Computed values

According to r2SCAN+rVV10, one H2 molecule in hydrogenated amorphous silicon carbonitride (SiCN:H) with 39% H (modelled as Si36N22C28H54) (at one cell's lowest site, centred 2.61 Å from the nearest atom of the undisturbed glass, closest contact H to H 2.62 Å) (remark: not checked against measurements; the glass is a bond-switching model) has an incorporation energy relative to the isolated gas species (negative if bound) of -0.10 eV and a ZPE correction to the solution energy of 0.04 eV.
At the PBEsol on r2SCAN geometries level, an aluminum-for-nitrogen substitution (AlN) in Nb2N (space group P-31m, No. 162) (most stable of the symmetry-inequivalent sites) (remark: not checked against measurements) shows a dissolution energy of Al with bulk Al and N2 as reference states of 6.95 eV.
According to RPBE on r2SCAN geometries, ruthenium at an interstitial site (Ru_i) in AlTiN2 (space group I41/amd, No. 141) (chemically ordered alloy) (remark: not checked against measurements) has an impurity formation energy of Ru with μ_Ru = E_bulk(Ru) of 8.47 eV.
According to RPBE on r2SCAN geometries, substitutional tungsten (WMo) in Mo (space group Im-3m, No. 229) (remark: not checked against measurements) has an impurity formation energy of W with μ_W = E_bulk(W) of -0.01 eV.
According to r2SCAN+rVV10 on r2SCAN geometries, amorphous TiO2 with one added Al atom (+3 charge state, Fermi level at the middle of the gap, averaged over supercells using the most stable site in each) (remark: not checked against measurements; a learned potential made the glass) has an E_sol vs. bulk Al of -6.88 eV and a solution energy relative to a free Al atom of -10.61 eV.
At the r2SCAN on r2SCAN+rVV10 geometries level, one Ar atom in amorphous Al2O3 network (guest in the most stable position of one cell, its centre 2.51 Å from the nearest atom of the empty glass, nearest guest–host pair Ar–O at 2.69 Å) (remark: not checked against measurements; a learned potential made the glass) shows an incorporation energy relative to the isolated gas species (negative if bound) of 0.98 eV.
At the RPBE on rescaled r2SCAN geometries level, O trapped at a vacancy of N in Ta2N (space group P-31m) (the lowest of the inequivalent N sites, O next to 6 Ta, including the vacancy's formation, O taken from H2O with release of H2, removed N referred to the pure element) (remark: not checked against measurements) shows a solution energy without ZPE correction of 2.12 eV and an E_sol incl. r2SCAN ZPE of 1.91 eV.
According to PBEsol on rescaled r2SCAN geometries, O trapped at a vacancy of Ru in Ru2Al3 (space group I4/mmm) (O next to 5 Al, including the vacancy's formation, O taken from H2O with release of H2, removed Ru referred to the pure element) (remark: not checked against measurements) has a solution energy without ZPE correction of 1.29 eV and an E_sol incl. r2SCAN ZPE of 1.06 eV.
According to r²SCAN, carbon at an interstitial site (C_i) in Ni2Si (space group Pnma, No. 62) (energetically preferred site, surrounded by 2 Si and 4 Ni, C chemical potential from diamond) (remark: not checked against measurements) has a solution energy without ZPE correction of 2.80 eV.
At the PBEsol on r2SCAN geometries level, amorphous SiO2 with one added Cu atom (+2 charge state, Fermi level at the middle of the gap, averaged over supercells using the most stable site in each) (remark: not checked against measurements; a learned potential made the glass) shows an E_sol vs. bulk Cu of 5.13 eV and a solution energy relative to a free Cu atom of 1.06 eV.
At the optB86b-vdW on r2SCAN geometries level, a molybdenum-for-titanium substitution (MoTi) in Ti2CN (space group I41/amd, No. 141) (chemically ordered alloy) (remark: not checked against measurements) shows a solution energy of Mo relative to bulk Mo and bulk Ti of 2.33 eV.
According to PBEsol on r2SCAN geometries, a ruthenium-for-carbon substitution (RuC) in Ta2C (space group P-3m1, No. 164) (rich limits from the elemental reference phases or the onset of spontaneous vacancy formation, neglecting secondary compound phases) (remark: not checked against measurements) has a dissolution energy of Ru from bulk Ru (Ta-rich) of 5.06 eV and a dissolution energy of Ru from bulk Ru (C-rich) of 7.06 eV.